Crystal, Space group, System, Functional, Remark, Result
La3FeSn, P4mm, -, DFT-PBEsol, -, density of states N(E) averaged over approximately E_F ± 0.2 eV 0.560 states/eV per atom
tetragonal CaNi3Sc2, "P4/mmm, #123", -, r2SCAN+rVV10, -, density of states N(E) averaged over approximately E_F ± 0.2 eV 0.655 states/eV per atom
rhombohedral BaSi6Y2, "R-3m, #166", -, sX-LDA, doubtful, density of states N(E) averaged over approximately E_F ± 0.2 eV 0.452 states/eV per atom
orthorhombic ordered Hf0.75Zr0.25, "Pmm2, #25", fixed Sc3Zr cell, DFT-PBEsol, -, density of states N(E) averaged over approximately E_F ± 0.2 eV 0.885 states/eV per atom; mean carrier speed at the Fermi energy 3.267 10⁵ m/s; direction-averaged Drude plasma frequency 3.877 eV; directionally averaged resistivity–mean free path product 14.83 10⁻¹⁶ Ω m²
tetragonal Al2LaPtZn, "I4mm, #107", -, AM05+SOC, -, density of states N(E) averaged over approximately E_F ± 0.2 eV 0.588 states/eV per atom
rhombohedral CuIrSrZn, "R3m, #160", -, DFT-PBEsol, -, density of states N(E) averaged over approximately E_F ± 0.2 eV 0.449 states/eV per atom; mean carrier speed at the Fermi energy 4.785 10⁵ m/s
tetragonal Al4AuGaSc, "P4/mmm, #123", -, hybrid DFT (HSE06), -, density of states N(E) averaged over approximately E_F ± 0.2 eV 0.264 states/eV per atom; Hill-averaged shear modulus G_H 27.46 GPa; VRH-averaged elastic modulus E 74.88 GPa; C11 177.3 GPa; C12 30.51 GPa; C13 69.26 GPa
cubic CdO, "Fm-3m, #225", (001) plane strained biaxially by +1.2%, MS-B86bl, -, density of states N(E) averaged over approximately E_F ± 0.2 eV 0.200 states/eV per atom; mean carrier speed at the Fermi energy 2.138 10⁵ m/s; strain energy 1.922 meV per atom; average in-plane stress (tensile positive) 2.018 GPa